First-principles data

## antiparallel-stacked bilayer CaI₂ (AbC CbA), registry given bottom first, anions in caps
r2SCAN+rVV10 results
remark: not checked against measurements
energy relative to AbC AcB stacking: 68.64 meV per unit cell
interlayer spacing between the facing atomic planes: 4.246 Å

## the gas-phase protolysis Hf(CH3O)(NH2)3 + NH3 → Hf(NH2)4 + CH3OH
ωB97X-D3(BJ) results
activation entropy at 298 K and 1 bar (from separated reactants, singlet path): -156.7 J/(mol K)
zero-point contribution to the activation enthalpy (from separated reactants, singlet path): -1.7 kJ/mol

## Ru_5 cluster on α-cristobalite SiO₂(101) (4.9 NH₂/nm²), lowest in energy among the heaped or upright isomers
r2SCAN+rVV10 results
remark: may include a change of the surface itself; an atom lies within the surface; the program warned about an electronic state; the surface is metastable, as it has a lower form
net Bader charge on the cluster: 0.06 e
net Hirshfeld spin moment on the cluster: 0.0 μB
adhesion energy against the free cluster frozen in this shape (positive if bound): 3.71 eV

## orthorhombic strontium bismuth tantalum oxide (space group Cmc2₁), substitutional Li on the Sr site (Li_Sr), growth conditions chosen to minimise the dopant's formation energy, chemical potentials of -2.93 eV (Li) and -6.07 eV (Sr) referenced to the elements
r2SCAN with HSE06 band edges results
remark: not checked against measurements
formation energy with Fermi level at valence band top (charge +1): 1.50 eV
formation energy with Fermi level at valence band top (charge -1): 2.71 eV
formation energy with Fermi level in mid gap: 0.83 eV

## cubic CdMg₃Te₄ (space group P4̄3m), Al in an interstitial position (Alᵢ), ordered alloy, elemental reference states for all atomic chemical potentials
r2SCAN+rVV10 with HSE06 band edges results
remark: a lower state may be missing; not checked against measurements
formation energy with Fermi level in mid gap: 2.02 eV
most stable charge with Fermi level in mid gap: 1 e

## 4H-carborundum (space group P6₃mc), substitutional Ni on the Si site (Ni_Si), 4H polytype, hexagonal silicon site, q = -2, 2 unpaired spins, without phonon-carrier scattering, defect density 1e20 cm⁻³
r2SCAN + T-matrix and Boltzmann transport results
remark: this method missed its lab check on dopants that give free carriers; leaves out scattering by the defect's spin or reorientation
mean phonon-defect scattering rate from the mass change alone (2 THz): 0.093 ns⁻¹
mean phonon-defect scattering rate from the mass change alone (3 THz): 0.55 ns⁻¹
mean phonon-defect scattering rate from the mass change alone (4 THz): 2.2 ns⁻¹
mean phonon-defect scattering rate from the mass change alone (6 THz): 29 ns⁻¹
mean phonon-defect scattering rate from the mass change alone (8 THz): 110 ns⁻¹
mean phonon-defect scattering rate from the mass change alone (12 THz): 48 ns⁻¹

## the gas-phase ligand exchange AlHF2 + SiH4 → AlH2F + SiH3F
ωB97M-V//ωB97X-D3(BJ) results
remark: not checked against measurements
reaction enthalpy at 298 K: 60.4 kJ/mol
Gibbs energy of reaction at 100 °C and 1 bar: 56.5 kJ/mol
Gibbs energy of reaction at 200 °C and 1 bar: 55.5 kJ/mol
Gibbs energy of reaction at 300 °C and 1 bar: 54.6 kJ/mol
Gibbs energy of reaction at 400 °C and 1 bar: 53.6 kJ/mol

## diamond(100)-(2×1), with one H on each dimer atom, after replacing 7.9 H per nm² by F, removal of one surface atom as CF(g), in-plane supercell area: 1.01 nm2
r2SCAN+rVV10 results
remark: not checked against measurements; an upper bound
removal energy (at the easiest site found, with any ligands taken from the surface): 9.18 eV

## amorphous In-Zn oxide (In:Zn = 1:2), metal with a share of the trapped electrons at an O vacancy (charge 0)
r2SCAN results
remark: such values missed their lab check, which had only other elements; a learned potential made the glass; some sites may ionize in a larger cell; some sites aren't minima in HSE06; some sites include a lasting rearrangement of the glass
size of the quadrupole coupling C_Q of ¹¹⁵In (mean over the 5 sites where it's bonded to 5 O): 144 MHz

## the reaction Ru(C2H5)Cp(CO)2* → Ru(C2H5)Cp(CO)* + CO* on Ru(10-15) precovered with 8.9 O per nm², 1.69 nm² cell
harmonic transition-state theory on r2SCAN+rVV10//rev-vdW-DF2 results
remark: the same calculation in rev-vdW-DF2 missed its lab check on clean surfaces' barriers; the layer has a lower arrangement that the search missed; the barrier may be too high, as the path starts above the reactants' lowest state; the layer rearranges into a higher form than its reference, and a lower one may exist; the search may have missed a lower arrangement of the layer; may be too fast, as any rise to the separated fragments isn't counted
log10 of the reaction probability per collision from the gas (300 °C, if the layer doesn't block it): 0.0

## defect complex of Zn_In and H near the interface of amorphous HfO₂ on amorphous In₂O₃, 3.1 Å deep in a-In₂O₃, measured from interface 1
r2SCAN results
remark: one site in one model; includes a wider rearrangement of the stack; not checked against measurements
binding energy (positive if bound) relative to interstitial H 4.9 Å into the amorphous In2O3 (Fermi level at the VBM of amorphous In2O3): 0.07 eV

## hydroxylated anatase TiO2(001), with 4.7 terminal OH per nm², O atom (in C8H19O3Ti; bonded to H and Ti, and to Ti of the surface; donating an H bond to O) of the adsorbed product of the step O-Ti(OtBu)3* + H2O → O-Ti(OH)(OtBu)2* + tBuOH (earlier: Ti(OtBu)4 binds at O-H and loses OtBu as tBuOH), coverage 0.78 per nm²
r2SCAN ΔSCF on r2SCAN+rVV10 geometries results
remark: not checked against measurements; the real surface's full reconstruction is left out; the product may have lower forms
core-level O 1s binding-energy shift (relative to O bonded to 2 H in gaseous H2O): -2.99 eV
initial-state part of the O 1s shift (relative to O bonded to 2 H in gaseous H2O): 0.87 eV
final-state (screening) part of the O 1s shift (relative to O bonded to 2 H in gaseous H2O): -3.86 eV

## hydroxyl-covered wurtzite-type ZnO(0001) bearing 5.6 bridge-bonded OH groups per square nanometer, C atom (bonded to 3 H and C; C-C 1.53 Å) of intact adsorbed acetylacetone (enol), adsorption density 0.92 nm⁻²
HSE06 ΔSCF on r2SCAN+rVV10 geometries results
remark: not checked against measurements; the slab has an unscreened polarization field; at best metastable, as a reacted form is lower; a bond of the surface opens
core-level C 1s binding-energy shift (relative to C bonded to 3 H and C in gaseous Hacac, 1.49 Å from its heavy neighbour): -3.16 eV

## partially F-substituted Ge(111):H (one H per top Ge atom, 7.2 H nm⁻² exchanged for F), removal of one surface atom as GeF(g), in-plane supercell area: 1.25 nm2
HSE06//r2SCAN+rVV10 results
remark: not checked against measurements; an upper bound
removal energy (at the easiest site found, with any ligands taken from the surface): 4.38 eV

## lone Al adatom on W-terminated WC(0001) with nothing else adsorbed
RPBE results
remark: the same calculation in r2SCAN+rVV10 missed its lab check on metal adatoms
adsorption energy from the free atom (negative if bound): -2.798 eV

## reaction Ti(N(CH3)2)2Cl2* → Ti(N(CH3)2)2Cl* + Cl* on Si/Ti-terminated Ti5Si3(0001)
optB88-vdW//rev-vdW-DF2 results
remark: this method puts whole depositions too far uphill; the program warned about an electronic state
reaction energy (each species adsorbed separately): -1.29 eV

## BHF_ads on rhodium (100)
RPBE//rev-vdW-DF2 results
remark: the same calculation in rev-vdW-DF2 missed its lab check; some starts fell apart, so it may be short-lived
formation energy (against BH3(g), HF(g) and H2(g)): -1.86 eV

## F on O's site in amorphous In-Ga-Zn oxide (In:Ga:Zn = 3:1:1), at an O site originally bonded to Ga at 1.85 Å, Ga at 1.95 Å, In at 2.16 Å
DD-PBE0 results
remark: a learned potential made the glass; not checked against measurements; one site in one model
Fermi level, counted upwards from the conduction band minimum, at which the ion takes two electrons and parts into a neutral O vacancy and a distant ion (charge +1): 0.96 eV

## clean (100) surface of TiN, surface Ti atom (bonded to 5 N, and to Si of the adsorbate; level with the adsorbate-free surface's top heavy atom) beside the adsorbed product of the step SiH4 → SiH3* + H*, adsorption density 0.86 nm⁻²
RPBE ΔSCF on r2SCAN+rVV10 geometries results
remark: its lab check passed, but had no case like this; the program warned about the relaxation's electronic state; its calibration, in a metal, may not carry over; the product may have lower forms
core-level Ti 2p3/2 binding energy (from the Fermi level, calibrated to one measured line): 454.83 eV

## O-covered Ir(111) (0.25 ML, fcc sites, 2×2), surface Ir atom (bonded to O and 9 Ir, and to O of the adsorbate; 1.1 Å below the adsorbate-free surface's top heavy atom; one of 2 alike) beside intact adsorbed HCHO, adsorption density 0.98 nm⁻²
PBEsol ΔSCF on r2SCAN+rVV10 geometries results
remark: at best metastable, as a reacted form is lower
core-level Ir 4f7/2 binding energy (from the Fermi level, calibrated to one measured line): 61.03 eV
core-level Ir 4f7/2 binding-energy shift (relative to the substrate's own line): 0.23 eV

## one Pb atom on free-standing monolayer 1T-PtSe2 with one Se vacancy in the upper face, where it lands from above, in a periodic sheet of 47 atoms
r2SCAN+rVV10 results
highest filled level relative to the vacuum (on the atom's side): -5.31 eV
lowest empty level relative to the vacuum (on the atom's side): -4.80 eV

## Si₀.₅Ge₀.₅(100)-2×1 with one H saturating the dangling bond of each dimer atom, etch step (*Ge)(*Si)(*SiH)Ge(OH) + H2O(g) + H2O(g) → (*Si)(*SiH)Ge(OH)2 + *GeH + H2O(g) (H2O breaking the Ge-Ge back bond, with a second H2O as the proton's relay), reacting Ge with initial Ge–O 1.81 Å, Ge–Si 2.40 and 2.47 Å and Ge–Ge 2.45 Å, 2.45 Å bond cleaved, 1.22 nm² supercell
transition-state theory on HSE06-D3(BJ)//r2SCAN+rVV10 results
remark: r2SCAN+rVV10 missed its lab check on barriers; one random arrangement of the alloy
log10 of the rate constant of crossing the barrier in s⁻¹ (from the adsorbed state, 25 °C): -23.2
log10 of the rate constant of crossing the barrier in s⁻¹ (from the adsorbed state, 250 °C): -8.5
log10 of the rate constant of crossing the barrier in s⁻¹ (from the adsorbed state, 600 °C): -0.7

## reaction MoH2Cp2(g) + 2 SiH3CH3(g) → MoSi2(s) + 12/5 CpH(g) + 24/5 H2(g)
CCSD(T) with measured sublimation enthalpies and rev-vdW-DF2's formation energy of the solid results
reaction enthalpy at 298 K: -0.29 eV

## Al3Sc (space group Pm-3m), L12 structure, under a constant hydrostatic pressure of 8 GPa, in shear on (111) along [11-2], other stresses relaxed, stress and strain counted from the hydrostatic state
RPBE results
true shear stress (at 1.4% shear strain): 1.22 GPa
true shear stress (at 3.5% shear strain): 2.94 GPa
true shear stress (at 7% shear strain): 5.30 GPa
true shear stress (at 10.5% shear strain): 6.84 GPa
true shear stress (at 14% shear strain): 7.38 GPa
true shear stress (at 17.5% shear strain): 7.65 GPa